Calculated properties

At the r2SCAN level, Hf2Pt2Au (P4/mbm) shows a ⟨ε2^inter⟩ (800–2500 nm) of 34.
At the r2SCAN level, Ca3PdGa3Si2 (P-62m) shows a ⟨ε2^inter⟩ (800–2500 nm) of 23.
At the r2SCAN level, Mo5 Sb4 (I4/m) shows a ⟨ε2^inter⟩ (800–2500 nm) of 30.
According to r2SCAN, Hf3RuAl3Ge2 (P-62m) has a ⟨ε2^inter⟩ (800–2500 nm) of 28.